We ran DFT-r2SCAN on the neutral Cu self-interstitial in AlGa$_4$Cu [I4/mcm] (24-atom supercell) and found that its largest shift of a host atom is 0.210 Å.
We ran DFT-r2SCAN on neutral N in an interstitial position in NiTa$_3$ [Pm$\bar{3}$n] (32-atom supercell) and found that its largest shift of a host atom is 0.234 Å.
We ran DFT-r2SCAN on a neutral O interstitial in TiAl7 [Fm-3m] (32-atom cell) and found that its largest shift of a host atom is 0.222 Å.
When the neutral Ge self-interstitial in Y$_8$Ge$_3$PS$_4$ [R$\bar{3}$m] (32-atom supercell) is calculated with DFT-r2SCAN, the largest shift of a host atom is 0.525 Å.
We ran DFT-PBEsol on a neutral Eu interstitial in EuTaO4 [C2/c] (24-atom cell) and found that its largest shift of a host atom is 0.258 Å.
We ran DFT-r2SCAN on a neutral Ba vacancy in BiSn$_4$Au$_3$Ba$_2$ [P$\bar{4}$m2] (30-atom supercell) (remark: doubtful: a reported test of magnetic order or of stability may not show what is said of it) and found that its largest shift of a host atom is 2.823 Å.
We ran DFT-HSE06 on neutral O in an interstitial position in SrN$_6$ [Fddd] (56-atom supercell) and found that its largest shift of a host atom is 0.813 Å.
We ran DFT-r2SCAN on neutral He in an interstitial position in Sr$_3$Si$_5$ [P31m] (24-atom supercell) and found that its largest shift of a host atom is 0.060 Å.
When neutral B in an interstitial position in PdIr$_3$Ca$_2$Ge$_4$ [P$\bar{4}$m2] (30-atom supercell) is calculated with DFT-r2SCAN, the largest shift of a host atom is 0.549 Å.
We ran DFT-r2SCAN on neutral Xe in an interstitial position in ScCaSb [P4/nmm] (24-atom supercell) and found that its largest shift of a host atom is 0.302 Å.
We ran DFT-HSE06 on a neutral Zn interstitial in Cd3ZnSe2Te2 [Amm2] (32-atom cell) and found that its largest shift of a host atom is 0.365 Å.
When neutral N in an interstitial position in Al$_8$Rh$_2$Ir [P1] (33-atom supercell) is calculated with DFT-r2SCAN, the largest shift of a host atom is 0.611 Å.
We ran DFT-r2SCAN on neutral O in an interstitial position in CsCl-type PdCa [Pm$\bar{3}$m] (32-atom supercell) and found that its largest shift of a host atom is 0.480 Å.
When a neutral O vacancy in FeLaCa$_2$O$_6$ [R$\bar{3}$] (40-atom supercell) is calculated with DFT-r2SCAN (remark: not the ground state), the largest shift of a host atom is 0.639 Å.
We ran DFT-r2SCAN on the neutral Si self-interstitial in SnSi$_{15}$ [P3m1] (64-atom supercell) (remark: doubtful: a label or description may not fit the structure that was computed) and found that its largest shift of a host atom is 2.583 Å.
We ran DFT-r2SCAN on neutral O in an interstitial position in Ti$_4$BaS$_8$ [R$\bar{3}$m] (26-atom supercell) and found that its largest shift of a host atom is 0.205 Å.
We ran DFT-r2SCAN on neutral O in an interstitial position in RuTa$_{15}$ [Pm$\bar{3}$m] (32-atom supercell) and found that its largest shift of a host atom is 0.350 Å.
We ran DFT-r2SCAN on the neutral O self-interstitial in La$_2$Ca$_4$As$_3$O$_2$ [I4/mmm] (44-atom supercell) and found that its largest shift of a host atom is 0.269 Å.
When the neutral As self-interstitial in ScY$_2$As$_2$ [P4/mbm] (30-atom supercell) is calculated with DFT-r2SCAN, the largest shift of a host atom is 0.440 Å.
When the neutral Te self-interstitial in Pt$_2$Te$_3$ [R$\bar{3}$c] (30-atom supercell) is calculated with DFT-r2SCAN, the largest shift of a host atom is 0.226 Å.
We ran DFT-r2SCAN on neutral C in an interstitial position in AgPt$_2$Hf [P4/mmm] (32-atom supercell) and found that its largest shift of a host atom is 0.347 Å.
We ran DFT-r2SCAN on a neutral He interstitial in LaAg2O4 [I41/a] (28-atom cell) and found that its largest shift of a host atom is 0.177 Å.